DFT results

Formula, Space group, Functional, Result
Cs2Cu2NpSe4, C2/m, r2SCAN+rVV10, hole mass along the b-axis 0.40 m_e; effective mass of holes in the a direction 4.7 m_e
Cs₂NaSb, No. 194, r2SCAN+rVV10, hole eff. mass (ab plane) 3.3 m_e; hole effective mass along c 3.3 m_e
HgI₄In₂Sn, No. 12, r2SCAN+rVV10, hole mass along the b-axis 0.25 m_e; hole effective mass along c 0.37 m_e; m_h* (⊥ bc plane) 1.4 m_e
Gd₂O₇Si₂, No. 92, r²SCAN, hole eff. mass (ab plane) 2.6 m_e; hole effective mass along c 39 m_e
C₁₄H₁₅Cl₂NS, No. 2, r2SCAN+rVV10, m_h at 24° to the (100) plane normal 8.0 m_e; hole effective mass m_h* at 9° to the [101] axis 18 m_e
Ni₂Sn₂TiZr, No. 6, r²SCAN, hole mass along the b-axis 1.1 m_e; hole effective mass m_h* at 10° to the [101̄] axis 1.1 m_e; hole effective mass m_h* at 14° to the [101] axis 1.2 m_e
F₅RbU, No. 14, r2SCAN+U, hole effective mass along c 9.1 m_e
CaCr₂InO₈, No. 119, r2SCAN+U, hole eff. mass (ab plane) 10 m_e; hole effective mass along c 10 m_e
C₁₃H₁₄O₃, No. 2, r2SCAN+rVV10, hole mass m_h at 2° off the b-axis 14 m_e
CsLiBaP2O7, P21/c, r²SCAN, hole mass along the b-axis 3.7 m_e; hole effective mass at 4° from the c axis 42 m_e
C₃₀H₂₂Br₈Cd₂N₄O₁₂, No. 2, r2SCAN+rVV10, hole effective mass m_h* at 15° to the [11̄1̄] axis 2.6 m_e; hole effective mass m_h* at 24° to the [111̄] axis 5.5 m_e; m_h at 20° to the (100) plane normal 9.8 m_e
AlCs₆K₃Sb₄, No. 194, r2SCAN+rVV10, hole eff. mass (ab plane) 1.8 m_e; hole effective mass along c 1.3 m_e
In2Se3, C2/m, r2SCAN+rVV10, hole effective mass m_h* at 3° to the [101̄] axis 0.38 m_e; hole effective mass m_h* at 17° to the [101] axis 1.7 m_e; hole mass along the b-axis 2.8 m_e
8H-Ba₂CrO₆Ta, -, r2SCAN+U, hole eff. mass (ab plane) 5.5 m_e
BaBr₈Cs₆, No. 148, r2SCAN+rVV10, hole eff. mass (ab plane) 7.9 m_e
Li3Tl3MgCl8, R-3m, r2SCAN+rVV10, hole eff. mass (ab plane) 2.8 m_e; hole effective mass along c 0.35 m_e